First-principles data

With DFT-r2SCAN, we obtain for Ti$_{2}$GaN (space group P6$_{3}$/mmc) (uniaxially strained by +0.8% along [1$\bar{1}$00]) a density of states within about 0.2 eV of the Fermi level of 0.405 states/eV per atom, an energy relative to the unstrained cell of 0.736 meV/atom and a uniaxial stress, positive in tension of 2.232 GPa.
Calculations on Co$_{3}$Pt$_{2}$PdNi$_{2}$ (space group Pmmm) (uniaxially strained by +1.2% along [001]) with rSCAN yield a density of states within about 0.2 eV of the Fermi level of 0.816 states/eV per atom, a spin polarisation near the Fermi level of -63.64 % and a largest spin moment on one atom of 2.134 μB.
Calculations on Ag$_{2}$CuAl$_{5}$ (space group Cmmm) ((010)-plane biaxial strain: -0.75%) with DFT (LDA) yield a density of states within about 0.2 eV of the Fermi level of 0.328 states/eV per atom.
Calculations on MnP-type PdSi (space group Pnma) with SCAN+rVV10 yield a density of states within about 0.2 eV of the Fermi level of 0.216 states/eV per atom.
Calculations on Pt$_{2}$NbS$_{6}$ (space group C2/m) with DFT (LDA) yield a density of states within about 0.2 eV of the Fermi level of 0.597 states/eV per atom.
Calculations on Ti2CoAl4 (space group Cm) with PBEsol+SOC yield a density of states within about 0.2 eV of the Fermi level of 0.731 states/eV per atom.
With DFT-HSE06, we obtain for MoZn$_{4}$Cd$_{2}$ (space group I4/mmm) (remark: doubtful: the average over energy may be far from the value at the Fermi level itself, and can even change the other way) a density of states within about 0.2 eV of the Fermi level of 0.372 states/eV per atom.
Calculations on CaLu$_{2}$TiP$_{4}$ (space group P2/m) with DFT-HSE06 yield a density of states within about 0.2 eV of the Fermi level of 0.097 states/eV per atom.
Calculations on Ca$_{2}$Pd$_{2}$Sn$_{3}$Pb (space group Cm) with DFT-PBEsol yield a density of states within about 0.2 eV of the Fermi level of 0.367 states/eV per atom.
Calculations on TiTa$_{5}$Ge$_{3}$ (space group R3) ((0001)-plane biaxial strain: +0.8%) with DFT-r2SCAN yield a density of states within about 0.2 eV of the Fermi level of 0.427 states/eV per atom, an energy relative to the unstrained cell of 1.142 meV/atom and a mean in-plane stress, positive in tension of 1.178 GPa.
With vdW-DF2, we obtain for Sr$_{6}$IrO (space group P$\bar{3}$1m) (uniaxially strained by -0.8% along [0001]) a density of states within about 0.2 eV of the Fermi level of 0.596 states/eV per atom, an energy relative to the unstrained cell of 0.398 meV/atom and a uniaxial stress, positive in tension of -0.442 GPa.
Calculations on CaAgSn$_{2}$ (space group P4/nmm) with SOGGA yield a density of states within about 0.2 eV of the Fermi level of 0.473 states/eV per atom.
With PBEsol+SOC, we obtain for CrFe$_{2}$Ni$_{5}$ (space group I4/mmm) (remark: doubtful) a density of states within about 0.2 eV of the Fermi level of 0.913 states/eV per atom, a largest spin moment on one atom of 2.545 μB and a largest orbital moment on one atom, in size of 0.058 μB.
With DFT (LDA), we obtain for BeCu$_{2}$GeO$_{4}$ (space group I$\bar{4}$) a density of states within about 0.2 eV of the Fermi level of 0.562 states/eV per atom.
With WC, we obtain for Rb2WBr2I4 (space group I4/mmm) (remark: doubtful: a missing or small moment may come from starting with too little spin, or none) a density of states within about 0.2 eV of the Fermi level of 1.183 states/eV per atom.
Calculations on Y$_{2}$ZrIr$_{3}$ (space group P4/mmm) ((001) in-plane biaxial strain of +2%, no out-of-plane cell relaxation) with DFT-r2SCAN (remark: doubtful) yield a density of states within about 0.2 eV of the Fermi level of 0.543 states/eV per atom and an energy relative to the unstrained cell of 15.47 meV/atom.